DFT results

With rev-vdW-DF2, we obtain for Rh3Sn in I4/mmm an average DOS within approximately ±0.2 eV of the Fermi level of 1.305 states/eV per atom and an average Fermi velocity of 2.064 10⁵ m/s.

Calculations on Be2HF3 in C2 with DFT (PBEsol) yield a bulk elastic modulus of 14 GPa.

With r2SCAN meta-GGA, we obtain for In6AlAs7 in R3m an orientationally averaged effective hole mass (harmonic average) of 0.065 m₀.

Calculations on CaSc2ZrO6 in R3 with MACE-MPA-0+D3(BJ) (machine-learned potential) (remark: without LO-TO splitting) yield a highest Γ-point phonon frequency of 634 cm-1.